Computed values

crystal & space group & case & method & result \\
\hline
YF3 & Pmmn & - & DD-r²SCANH & computed band gap 11.54 eV \\
Hg$_{2}$SnBi$_{5}$ & Cm, no. 8 & - & PBEsol & mass density 11.28 g/cm³; mean nearest-neighbour (NN) spacing 3.111 Å; cell parameter a 9.651 Å; cell length b 8.796 Å; unit-cell edge length c 7.006 Å; conventional unit cell angle β 129.2 degrees \\
C8H7SbTe2 & P21 & -1.5% biaxial strain in the (001) plane, other dimensions held & HSE06+D3(BJ) & computed direct gap E$_{g}$,dir 1.103 eV \\
PbBi2O6 & P-31m & - & WC & electron band mass 0.36 mₑ \\